{"compound": "silicon tantalum yttrium oxide glass (Si₀.₅₂Ta₀.₃₁Y₀.₁₇O₂.₀₇)", "method": "r²SCAN", "remark": "a learned potential made the glass", "formation energy per atom [eV/atom]": -3.047}
{"compound": "amorphous Mg49Si43La8 oxynitride with 8% N", "method": "r²SCAN", "remark": "a learned potential made the glass", "formation energy per atom [eV/atom]": -2.844}
{"compound": "silicon aluminum titanium oxide glass (Si₀.₅₁Al₀.₄₄Ti₀.₀₅O₁.₇₈)", "method": "r²SCAN", "remark": "a learned potential made the glass", "formation energy per atom [eV/atom]": -2.992}
{"compound": "amorphous Si86Al14 oxynitride with 28% N", "method": "r²SCAN", "remark": "a learned potential made the glass", "formation energy per atom [eV/atom]": -2.310}
{"compound": "silicon aluminum oxide glass (Si₀.₆₅Al₀.₃₅O₁.₈₂₅)", "method": "r²SCAN", "remark": "a learned potential made the glass", "formation energy per atom [eV/atom]": -2.960}
{"compound": "magnesium silicon oxide glass (Mg₀.₆₄Si₀.₃₆O₁.₃₆)", "method": "r²SCAN", "remark": "a learned potential made the glass", "formation energy per atom [eV/atom]": -2.923}
{"compound": "aluminum yttrium silicon oxide glass (Al₀.₅₁Y₀.₃Si₀.₁₉O₁.₅₉₅)", "method": "r²SCAN", "remark": "a learned potential made the glass", "formation energy per atom [eV/atom]": -3.300}
{"compound": "Te-Ge glass (39 at.% Ge, balance Te)", "method": "r²SCAN+D3", "remark": "a learned potential made the glass", "formation energy per atom [eV/atom]": 0.046}
{"compound": "silicon lanthanum titanium oxide glass (Si₀.₇₁La₀.₂₁Ti₀.₀₈O₁.₈₉₅)", "method": "r²SCAN", "remark": "a learned potential made the glass", "formation energy per atom [eV/atom]": -3.104}
{"compound": "Se-Ge-As glass (32 at.% Ge and 23 at.% As, balance Se)", "method": "r²SCAN+D3", "remark": "a learned potential made the glass", "formation energy per atom [eV/atom]": -0.074}
{"compound": "silicon aluminum scandium oxide glass (Si₀.₄₁Al₀.₃₄Sc₀.₂₅O₁.₇₀₅)", "method": "r²SCAN", "remark": "a learned potential made the glass", "formation energy per atom [eV/atom]": -3.158}
{"compound": "As-Se-Te-Ge glass (25.6 at.% Se, 16.4 at.% Te and 11 at.% Ge, balance As)", "method": "r²SCAN+D3", "remark": "a learned potential made the glass", "formation energy per atom [eV/atom]": 0.028}
{"compound": "amorphous As49Ge5Se36.8S9.2", "method": "r²SCAN+D3", "remark": "a learned potential made the glass", "formation energy per atom [eV/atom]": -0.024}
{"compound": "MgSiTaON glass (21.6 at.% Mg, 17.2 at.% Si, 4.3 at.% Ta, 37 at.% O and 19.9 at.% N)", "method": "r²SCAN", "remark": "a learned potential made the glass", "formation energy per atom [eV/atom]": -2.229}
{"compound": "SiAlTaScON glass (17.4 at.% Si, 9.9 at.% Al, 4.6 at.% Ta, 3.5 at.% Sc, 60.7 at.% O and 3.9 at.% N)", "method": "r²SCAN", "remark": "a learned potential made the glass", "formation energy per atom [eV/atom]": -2.900}
{"compound": "Te-As glass (24 at.% As, balance Te)", "method": "r²SCAN+D3", "remark": "a learned potential made the glass", "formation energy per atom [eV/atom]": 0.121}